{"compound": "gas-phase reaction SiF4 + (CH3)3CNH2 → SiF3NHC(CH3)3 + HF", "method": "PW6B95-D3(BJ)//ωB97X-D3(BJ)", "reaction enthalpy at 298 K [kJ/mol]": 59.6}